Crystal, Symmetry, System, Theory, Remark, Result
monoclinic calcium lanthanum silver telluride (CaLaAgTe₃), "P2₁/m, #11", -, PET-OMat-S+D3(BJ) (machine-learned potential), -, compression modulus 42 GPa
tetragonal intermetallic Ta₅Mo₄Ni, "P4/mmm, #123", "(1 1 0) facet, 9.0 Å film", vdW-DF2, -, electron work function 4.28 eV
trigonal scandium indium gallium nitride (ScIn₄GaN₆), "P3, #143", "substitutional Ge impurity at the In site (Ge_In) (site 1 of 2), 1 in 12", PET-OMat-S (machine-learned potential), -, substitution energy -0.47 eV
rhombohedral hafnium bismuth telluride (HfBiTe), "R3̄m, #166", "2D sheet, 4 layers", optB88-vdW, -, DOS within ~0.2 eV of EF 0.479 states/eV per atom
monoclinic lanthanum yttrium antimonide (La₅YSb₆), "C2/m, #12", "(0 1 0) facet, 20.4 Å film", HISS, -, DOS within ~0.2 eV of EF 0.104 states/eV per atom
LaY4Ag, P4/mmm, "(101) surface, 10.4 Å film", mBEEF, doubtful: it includes the strain energy of another functional's geometry, surface energy γ 1.00 J/m²
hexagonal intermetallic ZrPtAl, "P6̄2m, #189", -, PBEsol, -, mean atomic volume 17.4 Å³/atom
IrPt, R-3m, "(10-11) surface, 4.7 Å film", optB88-vdW, -, DOS within ~0.2 eV of EF 1.439 states/eV per atom
orthorhombic intermetallic Mg₂Rh₃In, "Cmmm, #65", "(0 1 0) facet, 13.2 Å film", HSE06, -, calculated electronic band gap 0.00 eV
trigonal AsGa₄In₂N₅, "P3, #143", "neutral In interstitial (Inᵢ), 36-atom cell, from the pure elements", MACE-MPA-0 (machine-learned potential), -, formation enthalpy 5.30 eV
monoclinic ClO₂SbSr, "P2₁/m, #11", "(0 1 0) facet, 4.2 Å film", r2SCAN, -, ionisation energy 6.01 eV
TiSe, -, "(11-20) film, about 8 Å thick", rev-vdW-DF2, -, electron work function 3.98 eV
orthorhombic Al₃HfNiPt₂Ti₂, "Amm2, #38", -, PET-OMat-S (machine-learned potential), -, mean atomic volume 15.9 Å³/atom
HfZr2Rh3, Immm, "(001) surface, 14.9 Å film", r2SCAN, -, electron work function 3.93 eV
rhombohedral CoGeNi₃Si₃, "R3, #146", "substitutional Sn impurity at the Ge site (Sn_Ge), 1 in 4", HSE06, -, substitution energy 0.97 eV
monoclinic palladium nickel germanide (PdNi₂Ge₂), "Pm, #6", "(0 1 0) facet, 12.9 Å film", PBEsol, -, surface energy γ 1.59 J/m²